La4Bi2AsN2 (C2/m), In substituting for Bi, 1 in 6 by r2SCAN+SOC (remark: doubtful: it includes the strain energy of another functional's geometry) => substitution energy 0.73 eV
D022 TiAl$_3$ (I4/mmm), point defect Pb$_{\mathrm{Al}}$ (site 1 of 2), site fraction 1/27 by hybrid DFT (HSE06) (remark: doubtful: it includes the strain energy of another functional's geometry) => substitution energy 1.53 eV
Ti3MoRu2 (P4/mmm), Fe substituting for Ru, 1 in 8 by PET-OMat-S (machine-learned potential) => substitution energy 0.83 eV
Pd$_2$In$_3$ (P-3m1), point defect Cd$_{\mathrm{In}}$ (6-fold site), site fraction 1/18 by PET-OMAD-S (machine-learned potential) => substitution energy 0.20 eV
HfSTe (P-3m1), point defect Bi$_{\mathrm{Te}}$, site fraction 1/8 by PET-OMAD-S (machine-learned potential) (remark: doubtful: it includes the strain energy of another functional's geometry) => substitution energy 1.49 eV
M'-type YTaO$_4$, point defect Nb$_{\mathrm{Y}}$, site fraction 1/4 by DFT-PBEsol => substitution energy 5.50 eV
cryolite-type Na$_3$ScF$_6$, point defect Cl$_{\mathrm{F}}$ (site 1 of 3), site fraction 1/24 by SevenNet-0 (machine-learned potential) => substitution energy 2.43 eV
Pd$_3$In (Pm-3m), point defect Re$_{\mathrm{Pd}}$, site fraction 1/24 by MACE-MPA-0 (machine-learned potential) => substitution energy 1.97 eV
CsSrF3 (Pm-3m), K substituting for Sr, 1 in 8 by PET-OMat-S+D3(BJ) (machine-learned potential) => substitution energy 5.34 eV
Zr3W3Al2C4 (P3m1), Ta substituting for Zr (site 2 of 3), 1 in 12 by DFT (r2SCAN) => substitution energy 0.33 eV
beta-Bi$_2$Ti$_4$O$_{11}$, point defect In$_{\mathrm{Ti}}$ (site 2 of 2), site fraction 1/8 by hybrid DFT (HSE06) (remark: doubtful: it includes the strain energy of another functional's geometry) => substitution energy 7.86 eV
Cu2SiS3 (Fdd2), Te substituting for S (site 3 of 3), 1 in 12 by DFT-PBEsol => substitution energy 1.12 eV
tetragonal BaTiO$_3$, point defect Lu$_{\mathrm{Ba}}$, site fraction 1/8 by r2SCAN+rVV10 (remark: doubtful: it includes the strain energy of another functional's geometry) => substitution energy 0.29 eV
HfNb$_2$Se$_6$, point defect Ta$_{\mathrm{Nb}}$ in a sheet, site fraction 1/6 by vdW-DF3-opt2 (remark: doubtful: it includes the strain energy of another functional's geometry) => substitution energy -0.13 eV
PtNiCuAl3 (P3m1), Cd substituting for Cu, 1 in 6 by PET-OMAD-S (machine-learned potential) => substitution energy 1.51 eV
Hf3Zr3RhSb2 (P31m), Sc substituting for Hf, 1 in 9 by DFT (r2SCAN) => substitution energy -0.07 eV
SrZn$_3$Sb$_3$ (R-3), point defect Ga$_{\mathrm{Sb}}$, site fraction 1/12 by PET-MAD-S 1.6 (machine-learned potential) => substitution energy 0.83 eV
Ca$_2$Pd$_3$AuSi$_4$ (P-4m2), point defect Cd$_{\mathrm{Au}}$, site fraction 1/4 by DFT (r2SCAN) => substitution energy 0.86 eV
HfZrSn2Se8 (P3m1), Pb substituting for Sn (site 1 of 2), 1 in 6 by HSE06+D3(BJ) => substitution energy 1.28 eV
CaCu5-type YbNi$_5$, point defect Co$_{\mathrm{Ni}}$ (8-fold site), site fraction 1/30 by SOGGA (remark: doubtful: it includes the strain energy of another functional's geometry) => substitution energy 0.33 eV
Pd3Au3Ga2 (P-62m), Zn substituting for Pd, 1 in 9 by DFT-PBEsol (remark: doubtful) => substitution energy 0.63 eV
CaY2Al9 (R-3m), Sr substituting for Y, 1 in 8 by DFT-PBEsol => substitution energy 1.02 eV
Zn$_2$SnSiP$_4$ (I-4), point defect As$_{\mathrm{P}}$, site fraction 1/16 by r2SCAN+SOC (remark: doubtful: it includes the strain energy of another functional's geometry) => substitution energy 0.17 eV
Ti$_4$C$_2$GeSn (P-6m2), point defect Zn$_{\mathrm{Sn}}$, site fraction 1/4 by DFT-PBEsol => substitution energy 0.16 eV
Fr2RbGaF6 (Fm-3m), Al substituting for Ga, 1 in 4 by hybrid DFT (HSE06) => substitution energy -3.56 eV
Mg$_4$LaY (F-43m), point defect Ca$_{\mathrm{Y}}$, site fraction 1/8 by rVV10 => substitution energy -0.09 eV
Zr$_3$S$_2$Te$_4$ (P3m1), point defect Hf$_{\mathrm{Zr}}$ (site 2 of 3), site fraction 1/12 by r2SCAN+D3(BJ) => substitution energy 0.22 eV
RuNiCu (P3m1), point defect Ag$_{\mathrm{Ru}}$, site fraction 1/9 by r2SCAN-L (remark: doubtful: it includes the strain energy of another functional's geometry) => substitution energy 0.63 eV
TaCrGaC (P-3m1), Si substituting for C (next to 6 Cr), 1 in 8 by PET-OMat-S (machine-learned potential) => substitution energy 1.80 eV
WC-type MoN, point defect Na$_{\mathrm{Mo}}$, site fraction 1/27 by r2SCAN+D3(BJ)-ATM (remark: doubtful) => substitution energy -0.93 eV
HfNi$_4$Al$_3$ (R-3m), point defect Si$_{\mathrm{Al}}$ (8-fold site), site fraction 1/12 by DFT (r2SCAN) => substitution energy 0.52 eV
Sc$_5$InN$_6$ (P2/m), point defect Mg$_{\mathrm{Sc}}$ (site 3 of 3), site fraction 1/10 by DFT-PBEsol => substitution energy 3.30 eV